First-principles data

| compound | symmetry | case | lab value | method | result |
|---|---|---|---|---|---|
| rock-salt GaAs | Fm-3m | - | GaAs (F-43m): shear modulus 46.6 GPa, Young's modulus 116 GPa | PET-OMat-S (machine-learned potential) | VRH shear modulus G 18.95 GPa; E_VRH 51.42 GPa; E − EWZ 322.8 meV/atom |
| rhombohedral barium titanate | - | - | BaTiO3 (P4mm): Young's modulus 118 GPa (298 K, commercial ceramic); BaTiO3 (tetragonal, P4mm): shear modulus 67 GPa (polycrystal, 293 K, isotropic average from single-crystal data) | DFT-PBE | VRH shear modulus G 41.12 GPa; E_VRH 107.8 GPa; elastic modulus C11 222.4 GPa; elastic modulus C12 60.60 GPa; elastic modulus C13 23.99 GPa |
| In4PAs3 | R3m | - | - | GFN1-xTB (tight binding) | VRH shear modulus G 15.59 GPa; E_VRH 42.80 GPa; elastic modulus C11 80.67 GPa; elastic modulus C12 46.13 GPa; elastic modulus C13 40.77 GPa; elastic modulus C33 87.37 GPa |
| TiNbO4 | P21 | - | - | MACE-MPA-0 (machine-learned potential) | VRH shear modulus G 67.76 GPa; E_VRH 182.1 GPa; Poisson's ratio (Voigt–Reuss–Hill average) 0.344; longitudinal wave speed cL in a polycrystal 7.324 km s⁻¹; transverse elastic wave velocity in the polycrystal 3.575 km s⁻¹; Debye temperature from elastic wave velocities 542.8 K |
| Hg4S3Se | P3m1 | on the lattice of Cd4S3Se | - | DFT-r2SCAN | VRH shear modulus G 12.65 GPa; E_VRH 35.56 GPa; elastic modulus C11 81.01 GPa; elastic modulus C12 57.60 GPa; elastic modulus C13 49.00 GPa; elastic modulus C33 92.43 GPa |
| hexagonal YGaO3 | P63cm | - | - | DFT-PBEsol | VRH shear modulus G 76.46 GPa; E_VRH 199.3 GPa; elastic modulus C11 232.9 GPa; elastic modulus C12 109.0 GPa; elastic modulus C13 139.5 GPa; elastic modulus C33 305.9 GPa |
| In4P2AsSb | P-42m | - | - | DFT (LDA) | VRH shear modulus G 27.52 GPa; E_VRH 71.63 GPa; elastic modulus C11 84.60 GPa; elastic modulus C12 47.87 GPa; elastic modulus C13 47.62 GPa; elastic modulus C33 85.33 GPa |
| SiGe | Pm | - | - | DFT (LDA) | VRH shear modulus G 60.16 GPa; E_VRH 146.2 GPa; Poisson's ratio (Voigt–Reuss–Hill average) 0.215; Vickers hardness HV from an empirical formula 9.084 GPa; longitudinal wave speed cL in a polycrystal 6.390 km s⁻¹ |